DFT results

| Crystal | System | Theory | Remark | Result |
|---|---|---|---|---|
| gaseous Mo(CO)⁻ | quartet, anion of: carbonylmolybdenum | r²SCAN-D4//ωB97X-D3(BJ) | a ground state's spin is unsure | sextet energy relative to the quartet (without ZPE) 0.05 eV; doublet-state electronic energy with respect to the quartet state 0.23 eV |
| gaseous RuBr2⁺ | quartet, cation of: ruthenium dibromide | PBE0-D3(BJ)//ωB97X-D3(BJ) | a ground state's spin is unsure | sextet energy relative to the quartet (without ZPE) 0.00 eV |
| gaseous Mo(NCMe)2⁻ | quartet, anion of: bis(acetonitrile)molybdenum | ωB97M-V//ωB97X-D3(BJ) | spin-contaminated | sextet energy relative to the quartet (without ZPE) 0.33 eV |